First-principles data

ordered Mg$_{0.2}$Zn$_{0.8}$O (No. 36), (310) surface plane; r2SCAN; γ$_{surf}$ 1.2 J m-2
2H-tungsten diselenide; r2SCAN+rVV10; crystal density 9.15 g/cm^3; formation energy ΔE$_{cp}$ relative to the most competing phases -614 meV atom⁻¹; cohesion energy 5.21 eV/atom [lab value: density = 9.32 g/cm³, cohesive energy = 5.13 eV per atom (heats of formation)]
BaSb$_{2}$O$_{6}$ (barium antimonate) (No. 162), temperature: 300, mass of: Sb, mass: 180.9; Boltzmann equation in r2SCAN, with Sb's mass set to 180.9; relative coherence contribution to the lattice thermal conductivity at room temperature (BTE, r2SCAN, one element's mass changed) 1.86 %; four-phonon scattering fraction for heat-carrying modes at room temperature from the Boltzmann transport equation with r2SCAN and an altered atomic mass for one element 6.7 %; Λ$_{50}$ at room temperature (phonon BTE, r2SCAN, mass of one element changed) 31.8 nm; r2SCAN phonon thermal conductivity in the a direction at room temperature from Boltzmann transport theory with one element's mass artificially altered 9.48 W/(m K); phonon thermal conductivity along the b axis at room temperature from r²SCAN Boltzmann transport calculations with the mass of one atomic species modified 9.48 W/(m K); c-axis lattice thermal conductivity at room temperature from the Boltzmann transport equation in r2SCAN with the atomic mass of one element altered 3.94 W/(m K)
BaMg9Cd2 (I41/amd); phonons alone in r2SCAN, at 300 K; r2SCAN electron mean free path at room temperature, including any spin-orbit correction 12.8 nm; phonon contribution to the electrical resistivity at room temperature at the r2SCAN level, with any spin-orbit coupling (SOC) correction included 28.80 μΩ·cm
Li1 O4 Ti1 V1 (No. 74); r2SCAN+U; ΔE$_{f}$ -2.8 eV/atom
Ga2 Ge4 O12 (No. 2), (001) surface plane; r2SCAN+rVV10; IP 7.4 eV
Li1 O1 Tl1 Y2 (No. 123); r2SCAN; calculated E$_{g}$ 0.0 eV
Rb2Sn2O3 (I213); HSE06; calculated smallest direct gap 2.07 eV
Co5 Ga1 Mn4 (No. 166), wavelength: 300, thickness: 10; r2SCAN; CIELAB b* -3; C* 4; solar absorptance α$_{s}$ (flat surface) 43 %; T$_{vis}$ (daylight, 10 nm thick film) 23 %; width of the photon-energy range with indefinite permittivity 0.00 eV; reflectance difference between polarizations at 300 nm 2 points
RbNbO3 (P4mm), (110) surface; r2SCAN (remark: may be polar); γ$_{surf}$ 2.1 J m-2
KSr8 (I4/mmm); r2SCAN; shear modulus 5 GPa; modulus of elasticity in tension 13 GPa
N1 Ti1 Zr1 (No. 109); r2SCAN; bulk modulus K 174 GPa